{"formula": "clean Si(001) 2×1", "case": "reaction Si2H6(g) → SiH3* + SiH3* (dissociative adsorption; the two halves go to the two atoms of one dimer) at whichever two nearby dimer atoms give the lowest path (bare Si and bare Si), A = 2.36 nm² per surface cell", "xc": "transition-state theory on RPBE//r2SCAN+rVV10", "remark": "r2SCAN+rVV10 missed its lab check on barriers; a lower path may exist", "base-10 logarithm of the per-site rate (s⁻¹, per free site) of barrier crossing from the gas at 1 Torr and 400 °C": -3.3, "base-10 logarithm of the per-site rate (s⁻¹, per free site) of barrier crossing from the gas at 1 Torr and 600 °C": -2.0, "base-10 logarithm of the per-site rate (s⁻¹, per free site) of barrier crossing from the gas at 1 Torr and 800 °C": -1.2, "base-10 logarithm of the per-site rate (s⁻¹, per free site) of barrier crossing from the gas at 1 Torr and 1000 °C": -0.6}
{"formula": "Ge(110) surface with H termination", "case": "reaction Si2H6(g) + H* → SiH3* + SiH4(g) (exchange with a surface group; the molecule's Si atom gives one of its own H atoms to the leaving group, and takes the surface's) at a surface Ge atom, A = 1.36 nm² per surface cell", "xc": "transition-state theory on ωB97M-V//r2SCAN+rVV10 with a CCSD(T) cluster correction", "remark": "not checked against measurements", "base-10 logarithm of the per-site rate (s⁻¹, per free site) of barrier crossing from the gas at 1 Torr and 300 °C": -12.2, "base-10 logarithm of the per-site rate (s⁻¹, per free site) of barrier crossing from the gas at 1 Torr and 400 °C": -9.9, "base-10 logarithm of the per-site rate (s⁻¹, per free site) of barrier crossing from the gas at 1 Torr and 500 °C": -8.2, "common logarithm of the rate constant in s⁻¹ for the adsorbed reactant to cross the barrier at 300 °C": -4.3, "common logarithm of the rate constant in s⁻¹ for the adsorbed reactant to cross the barrier at 400 °C": -1.8, "common logarithm of the rate constant in s⁻¹ for the adsorbed reactant to cross the barrier at 500 °C": 0.1}
{"formula": "α-cristobalite SiO2(101) surface with 4.9 single silanols/nm²", "case": "etch step (*O)3SiCl + HF(g) → (*O)2SiClF + *OH (HF breaking the Si-O back bond), simulation cell of 1.63 nm²", "xc": "transition-state theory on RPBE//r2SCAN+rVV10", "remark": "r2SCAN+rVV10 missed its lab check on barriers", "log10 reaction rate (s⁻¹ per free site, from gas, 1 Torr, 25 °C)": -20.0, "log10 reaction rate (s⁻¹ per free site, from gas, 1 Torr, 250 °C)": -10.4, "log10 reaction rate (s⁻¹ per free site, from gas, 1 Torr, 600 °C)": -5.3, "log10 of the rate constant in s⁻¹ for passage from the adsorbed state through the TS at 25 °C": -14.9, "log10 of the rate constant in s⁻¹ for passage from the adsorbed state through the TS at 250 °C": -3.2, "log10 of the rate constant in s⁻¹ for passage from the adsorbed state through the TS at 600 °C": 3.0}
{"formula": "bilayer-stepped 4H-SiC(000-1), otherwise H-saturated", "case": "reaction SiCl3CH3(g) → SiCl2CH3* + Cl* (dissociative adsorption; SiCl2CH3 goes to the C atom and Cl to the Si atom) at an atom of a step's edge and a top atom bonded to it (bare Si and bare C), A = 2.62 nm² per surface cell", "xc": "transition-state theory on rev-vdW-DF2//r2SCAN+rVV10", "remark": "r2SCAN+rVV10 missed its lab check on barriers", "base-10 logarithm of the per-site rate (s⁻¹, per free site) of barrier crossing from the gas at 1 Torr and 1100 °C": 1.7, "base-10 logarithm of the per-site rate (s⁻¹, per free site) of barrier crossing from the gas at 1 Torr and 1350 °C": 1.6, "base-10 logarithm of the per-site rate (s⁻¹, per free site) of barrier crossing from the gas at 1 Torr and 1600 °C": 1.6, "common logarithm of the rate constant in s⁻¹ for the adsorbed reactant to cross the barrier at 1100 °C": 11.0, "common logarithm of the rate constant in s⁻¹ for the adsorbed reactant to cross the barrier at 1350 °C": 11.1, "common logarithm of the rate constant in s⁻¹ for the adsorbed reactant to cross the barrier at 1600 °C": 11.2}